{"compound": "Nb-V-Mo compound Nb2VMo3", "space_group": "#123", "method": "DFT-r2SCAN", "average Bader volume per Nb atom [Å3]": 14.8, "average Bader volume per V atom [Å3]": 11.3, "average Bader volume per Mo atom [Å3]": 18.2}
{"compound": "Eu-Co-Al compound EuCo2Al9", "space_group": "#191", "method": "r2SCAN+U", "average spin moment m_s per Eu site including the moments it induces [μB]": 7.01}
{"compound": "La3Ir3O11", "space_group": "Pn-3", "method": "DFT-r2SCAN", "volume dependence of the magnetic moment, ∂ln m/∂ln V": 1.84, "hydrostatic bulk modulus [GPa]": 162}
{"compound": "barium manganese oxide (BaMn2O4)", "space_group": "#11", "method": "r2SCAN+U", "average QTAIM charge of Ba [e]": 1.59, "average QTAIM charge of Mn [e]": 1.78, "average QTAIM charge of O [e]": -1.28}